Computed values

formula; case; theory; remark; result
interstitial K at the SiO2/4H-SiC(0001) interface; 0.58 × 10¹⁴ atoms per square centimeter; r²SCAN; "an idealized interface; this method failed its lab check"; "energy change on moving the dopant from bulk 4H-SiC to the interface -12.65 eV; ΔV_dopant (electron energy, SiO2 − SiC) -1.27 eV"
F as an interstitial at the interface of Ge on Si(110); 1.59×10¹⁴ per cm²; r²SCAN; -; "dopant segregation energy (interface minus Si bulk) 0.03 eV; dopant segregation energy (interface minus Ge bulk) 0.05 eV; transfer energy from bulk Si to bulk Ge -0.02 eV"
interstitial fluorine atom at the interface of In0.5Al0.5P grown on (001)-oriented In0.5Ga0.5P; 1.55 × 10¹⁴ atoms per square centimeter; HSE; -; "bulk-to-interface segregation energy ΔE_seg (In0.5Ga0.5P bulk reference) -0.68 eV; bulk-to-interface segregation energy ΔE_seg (In0.5Al0.5P bulk reference) -0.05 eV; energy change on moving the impurity from the interior of In0.5Ga0.5P to the interior of In0.5Al0.5P -0.63 eV"
Se_Ge substitutional impurity at the NiGe(010)∥Ge(001) interface; 1.55 × 10¹⁴ atoms per square centimeter; r²SCAN; "the reference site may not be converged; an idealized interface; this method failed its lab check"; "dopant segregation energy (interface minus Ge bulk) -1.50 eV; bulk-to-interface segregation energy ΔE_seg (NiGe bulk reference) -0.62 eV; partitioning energy (bulk NiGe minus bulk Ge) -0.88 eV"
bismuth replacing germanium or silicon at the interface of Si0.5Ge0.5 grown on (001)-oriented germanium; 0.78 × 10¹⁴ atoms per square centimeter; r²SCAN; the alloy is an ordered stand-in; "dopant segregation energy (interface minus Ge bulk) -0.06 eV; bulk-to-interface segregation energy ΔE_seg (Si0.5Ge0.5 bulk reference) 0.03 eV"
substitutional Sb impurity (Ge or Si site) at the Ge-on-Si(001) interface; 1.69 × 10¹⁴ atoms per square centimeter; HSE; -; "dopant segregation energy (interface minus Si bulk) 0.03 eV; dopant segregation energy (interface minus Ge bulk) -0.15 eV; transfer energy from bulk Si to bulk Ge 0.18 eV"
copper in an interstitial site at the Si(001)/SiO2 interface, abrupt-interface model; 1.69 × 10¹⁴ atoms per square centimeter; r²SCAN; "a nearly equal site gives another shift; an idealized interface; this method failed its lab check"; dopant segregation energy (interface minus Si bulk) 0.10 eV
P_Ge substitutional impurity at the NiGe(010)∥Ge(001) interface; 1.55 × 10¹⁴ atoms per square centimeter; r²SCAN; "the reference site may not be converged; a lone dopant may differ; an idealized interface; this method failed its lab check"; "dopant segregation energy (interface minus Ge bulk) -1.28 eV; bulk-to-interface segregation energy ΔE_seg (NiGe bulk reference) -0.23 eV; partitioning energy (bulk NiGe minus bulk Ge) -1.05 eV"
Sb_Si substitutional impurity at the TiSi(111)∥Si(001) interface; 1.12 × 10¹⁴ atoms per square centimeter; HSE; "the reference site may not be converged; an idealized interface; the same calculation in r2SCAN failed its lab check"; "dopant segregation energy (interface minus Si bulk) -0.90 eV; bulk-to-interface segregation energy ΔE_seg (TiSi bulk reference) -1.59 eV; partitioning energy (bulk TiSi minus bulk Si) 0.70 eV"
interfacial P occupying an Ge-or-Si site in the Ti5Si3(0001)/Si0.5Ge0.5(111) contact; 1.88 × 10¹⁴ atoms per square centimeter; r²SCAN; "another sort of site lies lower; the contact is strongly strained; the reference site may not be converged; an idealized interface; this method failed its lab check"; "bulk-to-interface segregation energy ΔE_seg (Si0.5Ge0.5 bulk reference) -2.12 eV; bulk-to-interface segregation energy ΔE_seg (Ti5Si3 bulk reference) -0.76 eV; energy change on moving the impurity from the interior of Si0.5Ge0.5 to the interior of Ti5Si3 -1.36 eV"
HfN(111)/GaN(0001) contact with Mg_Ga at the interface; 2.85 × 10¹⁴ atoms per square centimeter; HSE; "another sort of site lies lower; the reference site may not be converged; a lone dopant may differ; an idealized interface; the same calculation in r2SCAN failed its lab check on Si and Ge"; bulk-to-interface segregation energy ΔE_seg (GaN bulk reference) -1.60 eV
Ru in place of Ni at the interface of NiSi(100) on Si(111); 0.65×10¹⁴ per cm²; r²SCAN; "the contact is strongly strained; an idealized interface; this method failed its lab check"; bulk-to-interface segregation energy ΔE_seg (NiSi bulk reference) -0.48 eV
interstitial fluorine at the interface of silicon grown on (001)-oriented Si0.75Ge0.25; 1.66 × 10¹⁴ atoms per square centimeter; HSE; the alloy is an ordered stand-in; "bulk-to-interface segregation energy ΔE_seg (Si0.75Ge0.25 bulk reference) -0.07 eV; dopant segregation energy (interface minus Si bulk) -0.02 eV; dopant energy in bulk Si relative to bulk Si0.75Ge0.25 -0.06 eV"
C in place of Si at the interface of NiSi2(001) on Si(001); 1.69×10¹⁴ per cm²; r²SCAN; "another sort of site lies lower; an idealized interface; this method failed its lab check"; "dopant segregation energy (interface minus Si bulk) -0.02 eV; bulk-to-interface segregation energy ΔE_seg (NiSi2 bulk reference) -2.41 eV; partitioning energy (bulk NiSi2 minus bulk Si) 2.39 eV; change in the conduction-band Schottky barrier with dopant segregation (doped − undoped) 0.14 eV"
interstitial H at the Si0.75Ge0.25/Si(110) interface; 1.19 × 10¹⁴ atoms per square centimeter; HSE; the alloy is an ordered stand-in; "dopant segregation energy (interface minus Si bulk) -0.01 eV; bulk-to-interface segregation energy ΔE_seg (Si0.75Ge0.25 bulk reference) -0.01 eV; partitioning energy (bulk Si0.75Ge0.25 minus bulk Si) 0.01 eV"
H in an interstitial site at the interface between NiSi2(110) and the Si(110) substrate; 1.59 × 10¹⁴ atoms per square centimeter; r²SCAN; "another sort of site lies lower; an idealized interface; this method failed its lab check"; "dopant segregation energy (interface minus Si bulk) -1.14 eV; bulk-to-interface segregation energy ΔE_seg (NiSi2 bulk reference) -1.30 eV; partitioning energy (bulk NiSi2 minus bulk Si) 0.16 eV; change in the conduction-band Schottky barrier with dopant segregation (doped − undoped) -0.04 eV"